HSE06 + spin-orbit coupling gives free holes in triclinic Bi2 F12 Mg1 (P-1) (remark: The holes are so heavy that they may hop rather than move in bands, which the calculation assumes) a largest ratio of power factor to scattering time at room temperature of 6.6 ×10¹⁰ W/(m K² s), a largest ratio of power factor to scattering time at 600 K of 9.1 ×10¹⁰ W/(m K² s) and a largest ratio of power factor to scattering time at 900 K of 8.8 ×10¹⁰ W/(m K² s).

r2SCAN + spin-orbit coupling predicts that monoclinic Ni1 Pd6 Pt2 (C2/m) has a m_L(Ni) with the spin axis along [−0.95 0 1] of 0.073 Bohr magnetons, a m_L(Pt) with the spin axis along [−0.95 0 1] of 0.114 Bohr magnetons, a Ni orbital moment for magnetization along the b axis of 0.085 Bohr magnetons and a Pt orbital moment for magnetization along the b axis of 0.102 Bohr magnetons.

r2SCAN+rVV10 predicts that tetragonal BaTiO3 (100) on top of ZnAl2Se4 (100) has a W_sep of 0.30 J/m², a d_min (film–substrate) of 2.81 Å and an interface dipole potential of 0.88 eV.

r2SCAN+rVV10 gives Cs2OsBr2Cl4 (I4/mmm) a magnitude of the Os quadrupole coupling constant of 748 MHz, a highest nuclear quadrupole resonance frequency of osmium of 376 MHz and an EFG asymmetry parameter η at the Br site of 0.27.